Computed values

crystal & case & theory & remark & result \\
\hline
mono-H-terminated Si(100)-(2×1) (one H bonded to each dimer atom) & etch step (*Si)2(*SiH)SiF + H2O(g) → (*Si)2SiF(OH) + *SiH2 (H2O breaking the Si-Si dimer bond), 1.18 nm² cell & r2SCAN+rVV10 & this method missed its lab check on barriers & intrinsic activation energy (relative to the adsorbed reactant) 1.09 eV; ΔE_TS (relative to the separated reactants) 0.80 eV; transition-state energy relative to the final state, E_TS − E_FS 1.95 eV; max_(i<j) (E_j − E_i) along the reaction path 1.09 eV \\
amorphous SiO2 with 4.1 OH per nm² & reaction [C2H3O2]* + Ru(EtCp)(dmpd) → dmpd* + [C2H3O2]Ru(EtCp)* (Ru(EtCp)(dmpd) = (2,4-dimethylpentadienyl)(ethylcyclopentadienyl)ruthenium) at a full inhibitor layer of acetic acid (bound by AcOH + OH* → C2H3O2* + H2O; 3.4 per nm²), 1.45 nm² cell & HSE06-D3(BJ)//r2SCAN+rVV10 & not checked against measurements; a higher saddle may lie on the way; crowded by its periodic images; from a constrained structure, not a true saddle; one patch of a glass that a learned potential made; the slab has a lower form & E_a from the adsorbed state 3.16 eV \\